single H₂O (molecular or dissociated into 2 OH) in a-GaZnO (Ga:Zn = 1:2), at a site beside a void where it rests at charge 0 as two hydroxyls, with O bonded to Ga at 1.92 Å, Zn at 2.00 Å, Zn at 2.19 Å, and O bonded to Ga at 1.86 Å, Zn at 1.95 Å by HSE06 (relaxed in HSE06) (remark: a learned potential made the glass; not checked against measurements, and a related check on crystals missed; one site in one model) → E(2 OH) − E(intact molecule) -0.24 eV